Simulation summary

With one-shot HSE06 on r²SCAN+rVV10 orbitals and geometries, we obtain for a freestanding (101)-oriented Hf<sub>0.5</sub>Zr<sub>0.5</sub>O<sub>2</sub> thin film 8 cation layers thick, cut from the ferroelectric orthorhombic Pca2_1 phase (polarization along the c axis, alternating Hf/Zr layers, coverage of 3 HCl per 37 Å² on each surface) (remark: not checked against measurements; the bare film is only metastable; it may have no barrier to the lower form; sensitive to the arrangement of H; only metastable) a change in ionisation energy from the bare film (from the bulk band edge, mean of both faces) of 2.11 eV.